| crystal | space group | system | functional | remark | hole capture barrier E$_{b}$ (classical, CCD, initial charge state q = 0) [eV] |
|---|---|---|---|---|---|
| diamond cubic Si | Fd-3m | Sn on Si's site next to interstitial Si, net spin 1 μB at charge +1 and 0 μB at charge 0, in a metastable form at charge +1 | DD-r²SCAN | one charge is never the lowest (negative U); it has rearranged away from the named sites; the pair isn't bound at some charges; one vibration describes it poorly; from an extrapolated curve; such barriers missed their lab check, and real ones can be far lower | 0.13 |